Compound	Symmetry	System	Functional	Remark	Result
(100) surface of Si₀.₅Ge₀.₅ in the 2×1 reconstruction with one H at each end of every dimer	-	etch step (*Ge)(*Si)(*SiH)GeH + H2O(g) → (*Si)(*SiH)GeH(OH) + *GeH (H2O breaking the Ge-Ge back bond), at the Ge that starts bonded to H at 1.54, Si at 2.40, Si at 2.46 and Ge at 2.44 Å, whose 2.44 Å bond breaks, 1.22 nm² cell	r2SCAN+rVV10	one random arrangement of the alloy	length of the new Ge-O bond in the product 1.81 Å; length of the new Ge-H bond in the product 1.53 Å
As₂Se₃	C2/m	Pd incorporated on the As sublattice (PdAs), on the 4i site with 3 Se neighbours at a mean 2.47 Å	DD-RSH-CAM	-	distance from the Pd atom to its nearest neighbour, Se (charge +1) 2.47 Å; displacement of the Pd atom from the lattice site (charge +1) 0.50 Å; distance from the Pd atom to its nearest neighbour, Se (charge -1) 2.49 Å; displacement of the Pd atom from the lattice site (charge -1) 0.64 Å; distance from the Pd atom to its nearest neighbour, Se (charge -2) 2.47 Å; displacement of the Pd atom from the lattice site (charge -2) 1.02 Å
extra Ir atom in organosilicate glass (SiCOH) whose bridges are one-quarter CH₂	-	charge +1, mean over cells	HSE06 on r2SCAN geometries	not checked against measurements; the glass is a bond-switching model; a saddle is unconfirmed; a lower path may be missing	barrier to migrate 10 Å from its lowest site 3.87 eV
elementary step Al(dmap)I2* → AlI₂* + dmap* on Ni₂Al₃(10-11) (Al termination)	-	dmap: 1-dimethylamino-2-propoxide	RPBE//rev-vdW-DF2	the barrier may be far too high, as the path may not begin at the reactant's lowest pose; DFT didn't follow the whole path; further bonds break past the saddle	activation barrier from the adsorbed reactant 0.48 eV; energy of the transition state relative to the gas-phase reactant 0.02 eV